DFT results

formula & system & theory & remark & result \\
\hline
Se + Te system (two neutral atoms in free space) & lowest electronic state found, interaction energy divided by the bare nuclear Coulomb repulsion & scalar-relativistic r2SCAN & not checked against measurements & screening function (1.3 Å apart) 0.00302; screening function (1.4 Å apart) 0.00213; screening function (1.5 Å apart) 0.00145; screening function (1.6 Å apart) 0.000929; screening function (1.8 Å apart) 0.000248; screening function (2 Å apart) -0.000111 \\
niobium-doped In2O3 (Ia-3) containing 9.5×10²⁰ cm⁻³ of substitutional Nb_In (3.12% of that sublattice) & charge-neutral periodic doping, site bonded to 6 oxygen atoms, cell fixed to the undoped r2SCAN lattice, dopant site symmetry 2, no spin-orbit interaction & LAK on r2SCAN geometries & not checked against measurements; another form is close in energy, and other methods may prefer it & shift on doping of the lowest level into which the valence band edge splits -0.292 eV; spectral weight of the lowest level into which the valence band edge splits 8 %; shift on doping of the second-lowest level into which the valence band edge splits -0.058 eV; spectral weight of the second-lowest level into which the valence band edge splits 81 % \\